DFT (r2SCAN) predicts that C15 CaPt2(100) surface (terminated by a half-occupied layer of Pt over Ca) has a specific surface energy of 1.43 J/m^2.
r2SCAN+rVV10 predicts that tetragonal AgCd2GaSe4(001) surface (I-42m, #121) (terminated by a half-occupied layer of Cd over 2 Se) has a specific surface energy of 0.55 J/m^2.
r2SCAN+U+rVV10 gives the (10-1) surface of CsWCl6 (C2/c) (ending in Cl over Cl and Cl) a specific surface energy of 0.16 J/m^2.
r2SCAN+rVV10 predicts that monoclinic CdTe2Zn(010) surface (Cm, #8) (terminated by CdTe2Zn over CdTe2Zn) has a specific surface energy of 0.35 J/m^2.
DFT (r2SCAN) predicts that the (011) surface of breyite (CaSiO3) (P-1) (ending in O over CaO2) has a specific surface energy of 0.81 J/m^2.
r2SCAN+rVV10 predicts that tetragonal CdCl5Cs3(100) surface (I4/mcm, #140) (terminated by Cs (out of CsCl2) over 2 Cl (out of CsCl2) and CsCdCl) has a specific surface energy of 0.30 J/m^2.
r2SCAN+rVV10 gives monoclinic K2P2S7Sm(20-1) surface (C2, #5) (terminated by S over SmS3) a specific surface energy of 0.28 J/m^2.
DFT (r2SCAN) predicts that monoclinic IrO4Sr(001) surface (C2/c, #15) (terminated by O over O and SrIr) has a specific surface energy of 0.67 J/m^2.